an O vacancy near the interface of amorphous HfO2 on amorphous In2O3 (5.4 Å into the amorphous HfO2 from interface 1) was studied in HISS (remark: one site in one model; one charge is only metastable; the same calculation in HSE06 missed its lab check), where its trap energy E$_{T}$ − E$_{V}$ for the +1/0 transition, with respect to the a-In$_{2}$O$_{3}$ valence band equals 3.48 eV.